Computed values

| crystal | symmetry | method | remark | energy of mixing from Sc3TaO7 and Sc3NbO7 in the C2221 structure [meV/atom] |
|---|---|---|---|---|
| Sc6TaNbO14 | C2 | MACE-MPA-0+D3(BJ) (machine-learned potential) | doubtful: the cell and its end members may not have kept one structure | -1.345 |